Simulation summary

rev-vdW-DF2 run on HI* → H* + I* on Si-terminated Mo₃Si(110) with 6.7 I/nm² preadsorbed, simulation cell of 1.35 nm² in the surface plane finished: I-H distance in the transition state (breaking bond) = 2.44 Å, magnitude of the transition state's imaginary frequency (rigid slab) = 559 cm-1, net Bader charge on the adsorbate in the transition state = -0.80 e, zero-point correction to the forward barrier = -0.03 eV